CrTaC2 (110) surface in P4/mmm, #123, t_film = 4.3 Å by HSE06 (remark: doubtful: it includes the strain energy of another functional's geometry) → surface energy 2.07 J/m²
HfTaC2 in P4/nmm, (101) surface, 9.0 Å film by SevenNet-l3i5 (machine-learned potential) → surface energy 3.38 J/m²
Cu4Si (110) surface in I4/m, #87, t_film = 7.9 Å by PBEsol → surface energy 1.85 J/m²
orthorhombic Sb2O3 (001) surface in Pccn, #56, t_film = 10.8 Å by r2SCAN → surface energy 0.82 J/m²
Sc2Ag3 (110) surface in I4/mmm, #139, t_film = 7.4 Å by PBEsol → surface energy 1.27 J/m²
Sc2Ir3Ga in P-3m1, (10-10) surface, 11.5 Å film by r²SCAN+SOC (remark: doubtful: it includes the strain energy of another functional's geometry) → surface energy 2.28 J/m²
TaSe4 (110) surface in P4/mcc, #124, t_film = 12.5 Å by MACE-MPA-0 (machine-learned potential) → surface energy 0.07 J/m²
LaAu (001) surface in Pnma, #62, t_film = 11.8 Å by PET-MAD-S 1.6 (machine-learned potential) → surface energy 1.06 J/m²